Calculated properties

Hf3TiO8 (space group I-42m), Ti_Hf defect, site 4d at 0 0.5 0.25, in the growth that favours it most / r2SCAN with HSE06 band edges (remark: further charges may be stable) / formation energy with Fermi level at valence band top (charge 0): 0.09 eV / formation energy with Fermi level at valence band top (charge -1): 4.32 eV
Nb2V3Fe (space group P63/mmc) / r2SCAN / Curie Weiss temperature: 85 K